First-principles data

non-crystalline InGaZnO₄, Zn atom (bonded to 4 O; 3.35 Å from the defect) at an O vacancy holding one H (charge +1; as H on metal; the missing O was bonded to 1 In and 2 Ga; nearest metals Ga at 1.9 Å, Ga at 2.1 Å, In at 2.3 Å, Zn at 2.8 Å and Zn at 3.1 Å) by LAK on r²SCAN geometries (remark: such values missed their lab check; a learned potential made the glass; includes a lasting rearrangement of the glass) → C_Q (e²qQ/h) of ⁶⁷Zn 21.9 MHz